crystal; case; method; remark; log10 of the uptake rate on W(110) over that on Si3N4 (150 °C); log10 of the uptake rate on W(110) over that on Si3N4 (250 °C); log10 of the uptake rate on W(110) over that on Si3N4 (350 °C)
bare W(110) surface versus an amorphous Si3N4 surface with 4.3 NH2 per nm² and 4.3 NH per nm²; "initial uptake of (cyclopentadienyl)trimethoxohafnium after the inhibitor (dimethylamino)trimethylsilane (100 Pa; a full layer wherever it stays), precursor supplied at 10 Pa"; transition-state theory on optB88-vdW//r2SCAN+rVV10 (no better than guessing on published processes); "r2SCAN+rVV10 missed its lab check on sticking probabilities; first steps on ideal surfaces, not a film's selectivity; one patch of a glass that a learned potential made; the slab has a lower form; this approach missed its lab check on selectivity; uptake on W(110) is rough"; -8.4; -7.8; -7.0